{"formula": "amorphous HfO2", "case": "reaction Hf-O + HF → Hf-F + H-O of one molecule with one Hf-O bond, at one 2.01 Å bond picked as typical, with the attacked Hf bonded to 5 O, and the leaving O to 3 Hf at angles of 104° and 137° to the bond, before the molecule comes", "xc": "r2SCAN+rVV10", "remark": "a learned potential made the glass", "net Bader charge of the hafnium atom under attack [e]": 2.60, "Bader charge on the leaving O atom [e]": -1.30}
{"formula": "amorphous phase of In-Ga-Zn-O with 1:3:2 cation stoichiometry", "case": "Ga atom (bonded to 4 O; 3.24 Å from the defect) at an O vacancy holding one H (charge -1; as H on metal; the missing O was bonded to 1 In, 1 Ga and 1 Zn; nearest metals Zn at 1.5 Å, Ga at 1.6 Å, In at 2.4 Å, Ga at 3.1 Å and Zn at 3.3 Å)", "xc": "HSE06 on r2SCAN geometries", "remark": "such values missed their lab check; a learned potential made the glass; the structure isn't a minimum in HSE06; metals trap two of the electrons, and in HSE06 such forms are almost never as stable as charge +1", "⁷¹Ga quadrupole coupling constant (C_Q) [MHz]": -20.7}
{"formula": "one Cl2 molecule on free-standing graphene with a six-atom hole (one ring) whose 6 rim atoms each carry one H", "xc": "rev-vdW-DF2 on r2SCAN+rVV10 geometries", "remark": "r2SCAN+rVV10 missed its lab check on the few such cases measured; the molecule can also react with the sheet", "physisorption energy (negative if bound) [eV]": -0.300}
{"formula": "amorphous phase of In-Ga-Zn-O with 1:3:6 cation stoichiometry", "case": "Zn atom (bonded to 3 O and 1 H; to 4 O without the defect; 1.84 Å from the defect) at an O vacancy holding two H (charge 0; as two H on metals; the missing O was bonded to 1 Ga and 3 Zn; nearest metals Ga at 1.9 Å, Zn at 2.0 Å, Zn at 2.0 Å, Zn at 2.3 Å and Ga at 3.4 Å)", "xc": "LAK on r2SCAN geometries", "remark": "such values missed their lab check; a learned potential made the glass; the sign means little, as η is near 1", "nuclear quadrupole coupling constant C_Q of ⁶⁷Zn [MHz]": -24.1}
{"formula": "electron-impact ion-pair formation from gas-phase MoHCl3 giving MoCl3⁺ and H⁻", "xc": "B2GP-PLYP-D3(BJ)//ωB97X-D3(BJ)", "remark": "not checked against measurements", "thermochemical threshold at 0 K [eV]": 10.73}
{"formula": "InGaZnO4 in the amorphous state", "case": "In atom (bonded to 5 O; to 6 O without the defect; 2.83 Å from the defect) at interstitial H (charge +1; as a hydroxyl; nearest metals Ga at 2.3 Å, Zn at 2.4 Å, Zn at 2.6 Å, In at 2.8 Å and In at 2.8 Å)", "xc": "LAK on r2SCAN geometries", "remark": "such values missed their lab check, which had only other elements; a learned potential made the glass; includes a lasting rearrangement of the glass", "¹¹⁵In C_Q [MHz]": 240}
{"formula": "the gas-phase dissociation La(SH) → La + SH", "xc": "B2GP-PLYP-D3(BJ)//ωB97X-D3(BJ)", "remark": "not checked against measurements; spin-contaminated; an atom's spin-orbit lowering may be too small", "bond dissociation energy at 0 K [eV]": 3.91}
{"formula": "the gas-phase reaction PH2(OMe) → PH + MeOH", "xc": "ωB97M-V//PBE0-D3(BJ)", "remark": "not checked against measurements", "reaction enthalpy at 298 K [kJ/mol]": 229.5, "Gibbs free energy of reaction at 298 K and 1 bar [kJ/mol]": 184, "Gibbs free energy of reaction at 500 K and 1 bar [kJ/mol]": 153, "Gibbs free energy of reaction at 700 K and 1 bar [kJ/mol]": 123}
{"formula": "4H-SiC(0001), with one H on each top Si atom", "case": "reaction Si-H* + HfCl4 → Si-HfCl3* + HCl (ligand exchange on a hydrogen-ended surface), 0.98 nm² cell", "xc": "ωB97M-V//r2SCAN+rVV10", "remark": "not checked against measurements; on the hexagonally stacked one of this polytype's two terraces", "activation energy from the adsorbed state [eV]": 2.90, "apparent barrier referenced to separated reactants [eV]": 2.50, "energy barrier of the reverse surface reaction, from adsorbed products [eV]": 0.62, "energetic span of the reaction path, desorption included (largest rise from any state to a later one) [eV]": 2.90}
{"formula": "the gas-phase reaction TaH5 + HF → TaH4F + H2", "xc": "transition-state theory on ωB97M(2)//PBE0-D3(BJ)", "remark": "not checked against measurements; the reactants first form a complex; the barrier from the reactants' complex may be much higher; at the collision or kT/h limit", "log10 of the pseudo-first-order rate constant in s⁻¹ at 100 Pa of co-reactant and 200 °C": 7.0}
{"formula": "In2O3 in the amorphous state", "case": "O atom (bonded to 3 In; 2.93 Å from the defect) at an O vacancy holding one H (charge +1; as H on metal; the missing O was bonded to 3 In; nearest metals In at 2.2 Å, In at 2.2 Å, In at 2.3 Å, In at 3.8 Å and In at 3.8 Å)", "xc": "r2SCAN", "remark": "such values missed their lab check; a learned potential made the glass", "¹⁷O quadrupole coupling C_Q (eQV_zz/h) [MHz]": 5.09, "asymmetry ηQ of the quadrupole coupling tensor": 0.69}
{"formula": "lone Cu adatom at a step of Ta(110) whose edge runs along a close-packed row", "xc": "transition-state theory on r2SCAN+rVV10 with PBEsol's prefactor", "remark": "this method missed its lab check on barriers; the program warned about an electronic state; the slab's magnetism may be an artefact", "hop-over (roll-over) step-descent rate per path at 25 °C [s⁻¹]": 2.4, "hop-over (roll-over) step-descent rate per path at 100 °C [s⁻¹]": 570, "hop-over (roll-over) step-descent rate per path at 250 °C [s⁻¹]": 290000, "hop-over (roll-over) step-descent rate per path at 400 °C [s⁻¹]": 9.4e+06}